| formula | space group | system | method | remark | result |
|---|---|---|---|---|---|
| CoNi₆Ga | #123 | (114) face | r2SCAN | - | γ_surf 1.99 J/m^2 |
| Ni₇Mn₈O₂₄ | #143 | - | HSE06 | - | elastic modulus E at the HSE06 level 307 GPa; G_HSE06 121 GPa; Heyd–Scuseria–Ernzerhof (HSE06) bulk modulus B 221 GPa; maximum directional Young's modulus 327 GPa |
| GaGe2Bi | I-42d | (100) surface | r2SCAN+rVV10 | - | γ_surf 0.73 J/m^2 |
| Ag2Cu2O3 | I41/amd | - | r2SCAN+rVV10 | - | B0 132 GPa |
| HgZnS2 | Pna21 | light: 638, lifetime: 1, gap: HSE06, bands: semilocal, shift: 0.08 | a photovoltaic cell's simulation (drift-diffusion from r2SCAN+rVV10 and HSE06, with an input set by hand) | with an input set by hand | laser power converter efficiency at a wavelength of 638 nm 51.9 %; open-circuit voltage under 638 nm laser illumination 1.38 V; Jsc/Pin (638 nm laser) 494 mA/W; PV cell fill factor under monochromatic laser light at 638 nm 76 % |
| Au3IrOF4 | P-3 | - | r2SCAN | - | E_form -0.93 eV per atom |
| NiSi₂Se₅F | #7 | - | r2SCAN+rVV10 | - | mean atomic volume 23.5 A^3/atom |
| Ca₃LaCo₄N₄ | #111 | (001) face | r2SCAN | - | γ_surf 1.35 J/m^2 |
| Tm₂Cr₂O₇ | #88 | - | r2SCAN+U | - | density ρ 7.71 g/cm³; signed distance to the hull of all other phases (positive above) 30 meV atom⁻¹ |
| Co₃MnO₈ | #65 | (310) face | r2SCAN | - | γ_surf 1.34 J/m^2 |
| YMn2Co | Cmcm | - | r2SCAN | - | density ρ 6.14 g/cm³; signed distance to the hull of all other phases (positive above) 75 meV atom⁻¹; atomization energy per atom 3.92 eV per atom; DOS at the Fermi level 0.76 per eV per atom |
| InN | F-43m | - | r2SCAN+rVV10 | - | net spin moment 0.00 μB per atom |
| AgZn2InSe4 | Pc | - | r2SCAN+rVV10 | - | mean atomic volume 24.8 A^3/atom |
| Zn₂Fe₇O₁₂ | #44 | - | r2SCAN+U | - | E_form -1.68 eV per atom |
| MgGeTeO₆ | #150 | - | r2SCAN+U+rVV10 | - | computed band-gap energy 2.83 eV |
| AgNbS2 | P63mc | - | r2SCAN+rVV10 | - | mean atomic volume 18.0 A^3/atom |
| vanadium(III) oxyhydroxide (VO(OH)) | #33 | - | r2SCAN | - | E_form -2.04 eV per atom |
| CaTi₄O₈ | #2 | - | r2SCAN+U | - | B0 90 GPa |
| MoCoPd₃P₅ | #31 | - | r2SCAN+rVV10 | - | net spin moment 0.00 μB per atom |
| Ti3Si | P42/n | - | r2SCAN | - | B0 132 GPa |
| CoInSn2 | Cmcm | - | r2SCAN | - | density ρ 7.99 g/cm³; signed distance to the hull of all other phases (positive above) 39 meV atom⁻¹; atomization energy per atom 3.38 eV per atom; DOS at the Fermi level 0.32 per eV per atom |
| SrCdHf₂O₆ | #137 | - | r2SCAN | - | mean atomic volume 13.0 A^3/atom |
| AgGa6As9 | F-43m | - | r2SCAN+rVV10 | - | net spin moment 0.00 μB per atom |
| Ru2VO4F2 | Pc | - | r2SCAN+U | - | computed smallest valence-to-conduction band separation at the same k-point 0.21 eV |